DFT results

## Li7TaO6 in R3
GW (G0W0@PBE) results
calculated min. direct gap: 6.963 eV

## Cs2Rb2Li2BiSb in Pm
PBEsol results
arithmetic mean of the Voigt and Reuss shear moduli: 6.14 GPa
E_VRH: 15.84 GPa
Γ-point frequency of the computational cell's topmost phonon branch: 423.4 1/cm
CsRbLiSb–CsRbLiBi mixing energy (P21/m endmembers as reference): 0.226 meV atom⁻¹
VRH Poisson's ratio: 0.291
longitudinal wave velocity of the polycrystalline aggregate: 2.285 km s⁻¹

## GaB3N3P in R3m
PET-OMat-S (machine-learned potential) results
formation energy: -0.45 eV per atom

## CdAs2 in I4122, -1.6% uniaxial strain along [110]
r2SCAN results
unit-cell edge length a: 7.985 angstrom
c: 4.742 angstrom
ρ: 5.762 g/cm^3
mean nearest-neighbor separation: 2.533 angstrom
shortest Cd nearest-neighbour distance: 2.711 angstrom
longest Cd bond length in the first coordination shell: 2.723 angstrom
experimental value: unstrained CdAs2 (tetragonal, I4122): a = 7.954, c = 4.678 Å (300 K), density = 5.88 g/cm³